| Formula | Case | Method | Remark | Result |
|---|---|---|---|---|
| clean Co(0001) | surface Co atom (bonded to H and 9 Co, and to N of the adsorbate; 0.2 Å above the adsorbate-free surface's top heavy atom) beside the adsorbed product of the step NMe2* → MeN=CH2* + H* (earlier: NMe2 is adsorbed alone), adsorbate coverage of 1.19 per nm² | PBEsol ΔSCF on r2SCAN+rVV10 geometries | its lab check passed, but had no case like this; the product may have lower forms; about the mean of a spin-split line | Co 2p3/2 binding energy shift relative to the substrate peak -0.08 eV |
| adsorbate-free (111) surface of CoSi2 with Si/Co/Si as its top three atomic layers | Co atom (bonded to 4 C and Co, and to Si of the surface) of intact adsorbed Co2(CO)8, adsorbate coverage of 0.91 per nm² | RPBE ΔSCF on r2SCAN+rVV10 geometries | not checked against measurements; at best metastable, as a reacted form is lower; less sure for a transition metal in a compound | Co 2p3/2 binding energy shift with respect to Co bound to 5 C and another Co in gaseous Co2(CO)8 (adsorbate-free surface's work function added) -1.72 eV |
| bare monoclinic HfO2(-111) | Co atom (bonded to 5 C and Co; one of 2 alike) of intact adsorbed dicobalt hexacarbonyl tert-butylacetylene, coverage 0.76 per nm² | HSE06 ΔSCF on r2SCAN+rVV10 geometries | not checked against measurements; at best metastable, as a reacted form is lower; less sure for a transition metal in a compound | core-level Co 2p3/2 binding-energy shift (relative to Co bonded to 5 C and Co in gaseous CCTBA) -0.99 eV |
| clean Cu(111) | Co atom (bonded to 3 C and N, and to 3 Cu of the surface) of intact adsorbed Co(CO)3(NO), adsorbate coverage of 1.14 per nm² | PBEsol ΔSCF on r2SCAN+rVV10 geometries | not checked against measurements; less sure for a transition metal in a compound | work-function-corrected Co 2p3/2 binding-energy shift (φ of the adsorbate-free surface added) relative to Co coordinated by N and 3 C in the free Co(CO)3(NO) molecule -3.14 eV |